DFT results

amorphous Zr0.72Al0.28O1.86
functional: r2SCAN+rVV10
remark: a learned potential made the glass
density: 4.970 g/cm³
Young's modulus: 135 GPa
mean coordination of the cations: 5.94
mean bond length: 2.061 Å
formation energy: -3.54 eV/atom

amorphous Nb48Al37La8Si7 oxide
functional: r2SCAN+rVV10
remark: a learned potential made the glass
density: 4.179 g/cm³
Young's modulus: 88.7 GPa
mean coordination of the cations: 5.25
mean bond length: 1.959 Å
formation energy: -3.04 eV/atom

amorphous Sb0.35Te0.05Se0.6
functional: r2SCAN+rVV10
remark: a learned potential made the glass
density: 5.266 g/cm³
Young's modulus: 21.5 GPa
mean bond length: 2.652 Å
formation energy: -0.150 eV/atom

amorphous aluminum yttrium oxynitride (Y/(Al+Y) = 0.47, N/(N+O) = 0.35)
functional: r2SCAN+rVV10
remark: a learned potential made the glass
density: 4.182 g/cm³
Young's modulus: 131 GPa
mean coordination of the cations: 4.98
mean bond length: 2.111 Å
formation energy: -2.77 eV/atom

amorphous Co76Ta14Zr10
functional: DFT (r2SCAN)
remark: a learned potential made the glass
density: 10.21 g/cm³
mean coordination: 12.3
mean bond length: 2.639 Å
formation energy: 0.00835 eV/atom

amorphous Ge31Sb17Te45.2S6.8
functional: a learned potential
density: 5.469 g/cm³
number density: 31.94 atoms/nm³
mean coordination: 3.06

amorphous Zr0.65Si0.21Mg0.14O1.86
functional: r2SCAN+rVV10
remark: a learned potential made the glass
density: 4.603 g/cm³
Young's modulus: 122 GPa
mean coordination of the cations: 5.67
mean bond length: 2.039 Å
formation energy: -3.42 eV/atom

amorphous Ge0.32Sb0.33Te0.35
functional: r2SCAN+rVV10
remark: a learned potential made the glass
density: 5.732 g/cm³
Young's modulus: 30.9 GPa
mean coordination: 3.07
mean bond length: 2.740 Å
formation energy: 0.0886 eV/atom

amorphous Al0.72Sc0.28O1.5
functional: r2SCAN+rVV10
remark: a learned potential made the glass
density: 3.359 g/cm³
Young's modulus: 151 GPa
mean coordination of the cations: 4.99
mean bond length: 1.913 Å
formation energy: -3.38 eV/atom

amorphous Sn0.11Te0.89
functional: r2SCAN+rVV10
remark: a learned potential made the glass
density: 5.932 g/cm³
Young's modulus: 22.4 GPa
mean coordination: 2.67
mean bond length: 2.934 Å
formation energy: 0.0564 eV/atom

amorphous Al0.69Ti0.16Hf0.15O1.66
functional: r2SCAN+rVV10
remark: a learned potential made the glass
density: 4.524 g/cm³
Young's modulus: 159 GPa
mean coordination of the cations: 5.10
mean bond length: 1.898 Å
formation energy: -3.32 eV/atom

Mo0.71Ir0.29 glass
functional: DFT (r2SCAN)
remark: a learned potential made the glass
density: 13.13 g/cm³
mean coordination: 12.5
mean bond length: 2.837 Å
formation energy: 0.0824 eV/atom

amorphous Sc0.44La0.31Zr0.19Al0.06O1.59
functional: r2SCAN+rVV10
remark: a learned potential made the glass
density: 5.033 g/cm³
Young's modulus: 108 GPa
mean coordination of the cations: 6.09
mean bond length: 2.227 Å
formation energy: -3.72 eV/atom

amorphous Ti0.43Al0.28Hf0.15Si0.14O1.86
functional: r2SCAN+rVV10
remark: a learned potential made the glass
density: 4.361 g/cm³
Young's modulus: 125 GPa
mean coordination of the cations: 5.12
mean bond length: 1.896 Å
formation energy: -3.28 eV/atom

Co0.45Fe0.21B0.34 glass
functional: DFT (r2SCAN)
remark: a learned potential made the glass
density: 7.630 g/cm³
mean coordination: 11.9
mean bond length: 2.343 Å
formation energy: -0.0450 eV/atom

amorphous Mg0.595Si0.405O1.41
functional: a learned potential
density: 2.732 g/cm³
number density: 81.90 atoms/nm³
mean coordination of the cations: 4.512